crystal & symmetry & case & method & remark & result \\
\hline
orthorhombic CaFH$_{3}$K$_{2}$ & Immm & +1% equibiaxial strain in (001) & DD-r2SCANH & - & computed E$_{g}$ (direct) 6.505 eV \\
monoclinic Co-Ni-Pt compound Co$_{4}$Ni$_{2}$Pt$_{3}$ & C2/m & - & PET-OMat-S (machine-learned potential) & - & cell volume per atom 12.8 A^3/atom \\
tetragonal scandium palladium copper germanide ScPdCuGe$_{2}$ & I$\bar{4}$m2 & - & HISS & without LO-TO splitting & highest optical phonon frequency at Γ 313 1/cm \\
monoclinic cesium gold aluminum hydride Cs$_{2}$AuAlH$_{6}$ & Cm & - & DFT-PBEsol & - & ΔE$_{f}$ -0.21 eV per atom \\
Li5HF4 & R-3m & - & DFT (r2SCAN) & - & static dielectric constant κ 9.1 \\
NaMgBi & F-43m & - & r2SCAN0 & - & computed band gap 1.49 eV \\
TiCu2Ni2 & I4/mmm & on the lattice of TiCu2Al2 & PBEsol+DMFT & - & largest paramagnetic-state d-shell local moment at long times 0.567 μB; maximum short-time (τ = 0) d-shell moment 1.728 μB; quasiparticle mass renormalization 1.952 \\
tetragonal CaCu$_{2}$S$_{4}$Si & I$\bar{4}$2m & +1.6% strain applied along the [100] axis & optPBE-vdW & - & computed E$_{g}$ (direct) 1.895 eV \\